Cl6CsInSc (space group P312, No. 149) | r2SCAN+rVV10 | theoretical VBM–CBM gap 0.43 eV
Fe3MoSc2 (space group P63/mmc, No. 194) | r2SCAN meta-GGA | 3d orbital population per Sc atom (occupied states) 1.9 | Sc 3d-band center vs. E_F (occupied states) -1.74 eV | 4d orbital population per Mo atom (occupied states) 5.6 | Mo 4d-band center vs. E_F (occupied states) -2.17 eV | 3d orbital population per Fe atom (occupied states) 6.8 | Fe 3d-band center vs. E_F (occupied states) -2.39 eV